We ran PBE+D3(BJ) on WMoS<sub>2</sub>Se<sub>2</sub> in Cm and found that its a-axis lattice constant is 12.63 angstrom, its length of lattice vector b is 3.222 angstrom, its c is 5.573 angstrom, its density is 7.448 g/cm³, its mean nearest-neighbor separation is 2.442 angstrom and its β (conventional cell) is 99.27 deg.
We ran DFT-PBE on SnGeO<sub>4</sub> in P2/c (-2% biaxial strain in the (001) plane) and found that its a-axis lattice constant is 4.526 angstrom, its length of lattice vector b is 5.490 angstrom, its c is 5.143 angstrom, its density is 6.644 g/cm³, its mean nearest-neighbor separation is 1.918 angstrom and its shortest Ge–neighbor distance in the first coordination shell is 1.864 angstrom.
When W<sub>3</sub>MoSe<sub>8</sub> in Imm2 (+1% biaxial strain in the (010) plane) is calculated with PBE+D3(BJ), the a-axis lattice constant is 3.313 angstrom, the length of lattice vector b is 25.44 angstrom, the c is 5.739 angstrom, the density is 8.782 g/cm³, the mean nearest-neighbor separation is 2.540 angstrom and the shortest W–neighbor distance in the first coordination shell is 2.535 angstrom.
When CuFeSe<sub>2</sub> in P3m1 is calculated with DFT-PBE, the a-axis lattice constant is 3.906 angstrom, the c is 6.525 angstrom, the density is 5.343 g/cm³ and the mean nearest-neighbor separation is 2.380 angstrom. In the lab, CuFeSe2 (eskebornite, Pm-3m) shows a density of 5.35 g/cm³ (directly measured).